Computed values

HSE gives a V_Ge center in the near-interface region of SiO$_2$-on-Si$_{0.5}$Ge$_{0.5}$(001) with Si$_{0.5}$Ge$_{0.5}$ strained in plane to Si (depth in Si$_{0.5}$Ge$_{0.5}$ = 9.0 Å relative to interface 2, first-shell neighbours 2×Ge, 2×Si) (remark: one site in one model; one charge is only metastable; a nearby site is lower; a lower state of another sort isn't counted; the defect moves or rebonds away from this site; not converged with the cell's size; this method missed its lab check; includes rebonding) a vertical trap level above E$_V$ of Si$_{0.5}$Ge$_{0.5}$, charge state -2 → -3 of 1.37 eV, a structural relaxation energy after vertical charging, q = -2 to q = -3 of 0.31 eV, a vertical trap level above E$_V$ of Si$_{0.5}$Ge$_{0.5}$, charge state -3 → -2 of 0.93 eV, a structural relaxation energy after vertical charging, q = -3 to q = -2 of 0.13 eV and a total mass-weighted displacement, -2/-3 of 15.7 amu^½ Å.